zinc blende ZnSe, substitutional cadmium impurity at the zinc site, Δμ_i = 0 for all elements, relative to the elemental phases | HSE06 (remark: not checked against measurements) | defect formation energy with E_F halfway between the VBM and CBM 0.44 eV | favored charge state for the Fermi level at the gap center 0.00 e | defect formation energy ΔH_D,q (q = 0, E_F = E_V) 0.44 eV
Pb2ZrTiO6 (R3m), substitutional manganese impurity at the zirconium site, Δμ_i = 0 for all elements, relative to the elemental phases | HSE06 (remark: a hybrid suits this metal reservoir poorly; not checked against measurements) | defect formation energy with E_F halfway between the VBM and CBM 4.80 eV | favored charge state for the Fermi level at the gap center -2 e | defect formation energy ΔH_D,q (q = +3, E_F = E_V) 4.66 eV | defect formation energy ΔH_D,q (q = 0, E_F = E_V) 5.37 eV | defect formation energy ΔH_D,q (q = -1, E_F = E_V) 6.82 eV | defect formation energy ΔH_D,q (q = -2, E_F = E_V) 8.72 eV
rhombohedral LaAlO3 (R-3c), Pt on La's site, with the pure elements as reservoirs | r2SCAN with HSE06 band edges (remark: not checked against measurements) | defect formation energy with E_F halfway between the VBM and CBM 11.16 eV | favored charge state for the Fermi level at the gap center -1 e
Dy2O3 (Ia-3), substitutional lead impurity at the dysprosium site, site 8a, first shell 6 × O at 2.28 Å on average, μ_i = μ_i(elemental) | rev-vdW-DF2 with HSE06 band edges (remark: the guest's 4f shell is frozen; not checked against measurements) | defect formation energy with E_F halfway between the VBM and CBM 6.71 eV | favored charge state for the Fermi level at the gap center -1 e
rutile GeO2 (P42/mnm), interstitial Co, with the pure elements as reservoirs | rev-vdW-DF2 with HSE06 band edges (remark: a lower state may be missing; an unsure finite-size correction; not checked against measurements) | defect formation energy with E_F halfway between the VBM and CBM 2.19 eV | favored charge state for the Fermi level at the gap center 3 e
MgZn7Se8 (F-43m), S on Se's site, an ordered alloy, on the 16e site with 3 Zn + 1 Mg neighbours at a mean 2.47 Å, with the pure elements as reservoirs | HSE06 (remark: not checked against measurements) | defect formation energy with E_F halfway between the VBM and CBM -0.25 eV | favored charge state for the Fermi level at the gap center 0.00 e | defect formation energy ΔH_D,q (q = 0, E_F = E_V) -0.25 eV
luzonite Ga0.75Al0.25As (P-43m), substitutional phosphorus impurity at the arsenic site, ordered alloy, elemental reference states for all atomic chemical potentials | rev-vdW-DF2 with HSE06 band edges (remark: not checked against measurements) | defect formation energy with E_F halfway between the VBM and CBM -0.17 eV | favored charge state for the Fermi level at the gap center 0.00 e
3R-MoS2, substitutional gold impurity at the molybdenum site, Δμ_i = 0 for all elements, relative to the elemental phases | rev-vdW-DF2 with HSE06 band edges (remark: not checked against measurements) | defect formation energy with E_F halfway between the VBM and CBM 6.85 eV | favored charge state for the Fermi level at the gap center -1 e
FeSi-type RuSi (P213), silver interstitial, Δμ_i = 0 for all elements, relative to the elemental phases | rev-vdW-DF2 with HSE06 band edges (remark: an unsure finite-size correction; a lower state may be missing; the guest may have taken a host atom's site; not checked against measurements) | defect formation energy with E_F halfway between the VBM and CBM 6.74 eV | favored charge state for the Fermi level at the gap center 1 e
rhombohedral Bi2Te3 (R-3m), substitutional hydrogen impurity at the tellurium site, site 6c, coordination Bi ×3, Te ×2, d_avg = 3.36 Å, μ_i = μ_i(pure element) | rev-vdW-DF2 with HSE06 band edges (remark: not checked against measurements) | defect formation energy with E_F halfway between the VBM and CBM 1.78 eV | favored charge state for the Fermi level at the gap center 1 e
ordered Mg0.5Zn0.5Se (P-4m2), iron interstitial, ordered alloy, elemental reference states for all atomic chemical potentials | r2SCAN+rVV10 with HSE06 band edges (remark: a lower state may be missing; not checked against measurements) | defect formation energy with E_F halfway between the VBM and CBM 2.01 eV | favored charge state for the Fermi level at the gap center 1 e
monoclinic As2Se3 (P21/c), Ba on As's site, on the 4e site with 3 Se neighbours at a mean 2.42 Å, with the pure elements as reservoirs | rev-vdW-DF2 with HSE06 band edges (remark: not checked against measurements) | defect formation energy with E_F halfway between the VBM and CBM -2.98 eV | favored charge state for the Fermi level at the gap center -1 e